Simulation summary

[r²SCAN] HfPSe (P4/nmm, No. 129): ρ = 7.96 g cm⁻³, E_coh per atom = 5.29 eV atom⁻¹, density of states at the Fermi level = 0.238 per eV per atom
[PBE] BaPdSi₃ (I4mm, No. 107): ρ = 5.43 g cm⁻³, formation energy ΔEcp relative to the most competing phases = -34 meV per atom, E_coh per atom = 4.36 eV atom⁻¹, density of states at the Fermi level = 0.37 per eV per atom
[r²SCAN] Be15GeS16 (I-43m): ρ = 2.47 g cm⁻³
[r²SCAN+rVV10] Bi₂ThO₅ (R3̄m, No. 166): ρ = 10.14 g cm⁻³, formation energy ΔEcp relative to the most competing phases = 75 meV per atom, E_coh per atom = 5.57 eV atom⁻¹
[r²SCAN] Ti₃OsGa₅ (P6̄2m, No. 189): ρ = 7.98 g cm⁻³, formation energy ΔEcp relative to the most competing phases = 92 meV per atom, E_coh per atom = 4.47 eV atom⁻¹, density of states at the Fermi level = 0.30 per eV per atom
[r²SCAN] Nd₃CuAl₅ (P2/m, No. 10): ρ = 5.16 g cm⁻³, formation energy ΔEcp relative to the most competing phases = 30 meV per atom, density of states at the Fermi level = 0.49 per eV per atom
[r²SCAN+rVV10] Cs2SnO2 (P-1): ρ = 5.06 g cm⁻³, E_coh per atom = 3.72 eV atom⁻¹
[r²SCAN+rVV10] Cd₄SiS₆ (Cc, No. 9): ρ = 4.42 g cm⁻³, formation energy ΔEcp relative to the most competing phases = -18 meV per atom, E_coh per atom = 3.40 eV atom⁻¹; vs experiment: density = 4.41 g/cm³ (monoclinic, direct density measurement)
[r²SCAN] CaY₂Pd (Pnma, No. 62): ρ = 4.62 g cm⁻³, formation energy ΔEcp relative to the most competing phases = 52 meV per atom, E_coh per atom = 4.03 eV atom⁻¹, density of states at the Fermi level = 0.79 per eV per atom
[r²SCAN] LiBaAl₄O₆N (P6₃mc, No. 186): ρ = 3.87 g cm⁻³, formation energy ΔEcp relative to the most competing phases = 44 meV per atom, E_coh per atom = 5.97 eV atom⁻¹
[PBE] CePa₂ (P6/mmm, No. 191): ρ = 13.12 g cm⁻³, formation energy ΔEcp relative to the most competing phases = 198 meV per atom, E_coh per atom = 5.89 eV atom⁻¹, density of states at the Fermi level = 3.24 per eV per atom
[vdW-DF3-opt2] CsSb4O6Cl (P6/mmm): ρ = 4.51 g cm⁻³, formation energy ΔEcp relative to the most competing phases = 77 meV per atom
[r²SCAN] TlAsSe2 (P21): ρ = 5.96 g cm⁻³, formation energy ΔEcp relative to the most competing phases = 11 meV per atom, E_coh per atom = 2.79 eV atom⁻¹
[r²SCAN+rVV10] CsSiHS (P2₁/m, No. 11): ρ = 3.17 g cm⁻³, formation energy ΔEcp relative to the most competing phases = 25 meV per atom, E_coh per atom = 3.53 eV atom⁻¹
[r²SCAN+rVV10] CuAlSeS (I2₁2₁2₁, No. 24): ρ = 4.25 g cm⁻³, formation energy ΔEcp relative to the most competing phases = 8 meV per atom, E_coh per atom = 4.26 eV atom⁻¹
[r²SCAN] La₃S₄ (I4̄3d, No. 220): ρ = 5.39 g cm⁻³, E_coh per atom = 5.84 eV atom⁻¹, density of states at the Fermi level = 0.937 per eV per atom; vs experiment: density = 5.44 g/cm³ (x-ray), cohesive energy = 971.2 kcal/mol, or 6.016 eV per atom
[r²SCAN] NbMoAs₂S₄ (R3m, No. 160): ρ = 4.56 g cm⁻³, formation energy ΔEcp relative to the most competing phases = 51 meV per atom, E_coh per atom = 4.47 eV atom⁻¹, density of states at the Fermi level = 0.30 per eV per atom
[r²SCAN] Ca7V4O17 (R-3m): ρ = 3.18 g cm⁻³, formation energy ΔEcp relative to the most competing phases = 79 meV per atom, E_coh per atom = 5.93 eV atom⁻¹
[r²SCAN+rVV10] Ba₂ZnP₂ (Ibam, No. 72): ρ = 4.73 g cm⁻³, formation energy ΔEcp relative to the most competing phases = -46 meV per atom, E_coh per atom = 3.76 eV atom⁻¹
[r²SCAN+rVV10] KRuAs (P4/nmm, No. 129): ρ = 5.27 g cm⁻³, E_coh per atom = 4.00 eV atom⁻¹, density of states at the Fermi level = 0.215 per eV per atom
[r²SCAN+U] Li2Cr3VO8 (R-3m): ρ = 4.15 g cm⁻³, formation energy ΔEcp relative to the most competing phases = 48 meV per atom
[r²SCAN] Pd(IO₃)₂ (P1̄, No. 2): ρ = 5.17 g cm⁻³, formation energy ΔEcp relative to the most competing phases = 35 meV per atom, E_coh per atom = 2.90 eV atom⁻¹
[r²SCAN] YCu₂PbP₂ (P3̄m1, No. 164): ρ = 7.12 g cm⁻³, E_coh per atom = 4.25 eV atom⁻¹, density of states at the Fermi level = 0.272 per eV per atom
[rev-vdW-DF2] cubic Cs₂SnBr₆: ρ = 4.53 g cm⁻³, formation energy ΔEcp relative to the most competing phases = -81 meV per atom
[r²SCAN] Rh3PbB (Pm-3m): ρ = 12.15 g cm⁻³, formation energy ΔEcp relative to the most competing phases = 49 meV per atom, E_coh per atom = 5.29 eV atom⁻¹, density of states at the Fermi level = 0.28 per eV per atom
[r²SCAN] Pt₅PbP (P4/mmm, No. 123): ρ = 17.49 g cm⁻³, formation energy ΔEcp relative to the most competing phases = 45 meV per atom, E_coh per atom = 5.21 eV atom⁻¹, density of states at the Fermi level = 0.29 per eV per atom
[r²SCAN+rVV10] BaInSnH (P3m1): ρ = 5.88 g cm⁻³, E_coh per atom = 3.28 eV atom⁻¹
[r²SCAN] La₃Ni₄ (R3̄m, No. 166): ρ = 6.64 g cm⁻³, formation energy ΔEcp relative to the most competing phases = 16 meV per atom, E_coh per atom = 4.60 eV atom⁻¹, density of states at the Fermi level = 1.01 per eV per atom
[r²SCAN] Rh3In3Ge4 (Im-3m): ρ = 8.60 g cm⁻³, formation energy ΔEcp relative to the most competing phases = -22 meV per atom, E_coh per atom = 4.31 eV atom⁻¹, density of states at the Fermi level = 0.25 per eV per atom
[r²SCAN] hexagonal YGaO₃ (P6₃cm, No. 185): ρ = 5.58 g cm⁻³, formation energy ΔEcp relative to the most competing phases = 38 meV per atom, E_coh per atom = 6.09 eV atom⁻¹
[r²SCAN] Mg₂Zr₃As₅ (C2/m, No. 12): ρ = 5.61 g cm⁻³, formation energy ΔEcp relative to the most competing phases = 33 meV per atom, E_coh per atom = 4.53 eV atom⁻¹, density of states at the Fermi level = 0.24 per eV per atom
[r²SCAN+rVV10] CaCu5-type ThIr₅: ρ = 18.92 g cm⁻³, formation energy ΔEcp relative to the most competing phases = 40 meV per atom, E_coh per atom = 7.84 eV atom⁻¹, density of states at the Fermi level = 0.99 per eV per atom